Simulation summary

Calculations on LiZnInSe3 (space group #8) with DFT-PBEsol yield a Debye temperature Θ_D from the average sound velocity of 215.4 K.
With PET-MAD-S 1.6 (machine-learned potential), we obtain for AuZn5 (space group #38) a Debye temperature Θ_D from the average sound velocity of 257.0 K.
Calculations on BaZn2 (space group #74) with DFT-PBEsol yield a Debye temperature Θ_D from the average sound velocity of 147.2 K.
With PET-OMat-S (machine-learned potential), we obtain for MgHg2Zn2Te5 (space group R3m) (R3m order with 36% unlike pairs) a Debye temperature Θ_D from the average sound velocity of 164.8 K.
With DFT-r2SCAN, we obtain for PdCu (space group #59) a Debye temperature Θ_D from the average sound velocity of 307.7 K.
With DFT-PBEsol, we obtain for TaPt5 (space group #12) a Debye temperature Θ_D from the average sound velocity of 304.4 K.
Calculations on Al2Ga4SbPAs4 (space group Cm) with MACE-MPA-0 (machine-learned potential) yield a Debye temperature Θ_D from the average sound velocity of 310.4 K.
Calculations on Ba3HfZr2P6 (space group C2/m) with DFT-PBEsol yield a Debye temperature Θ_D from the average sound velocity of 325.8 K.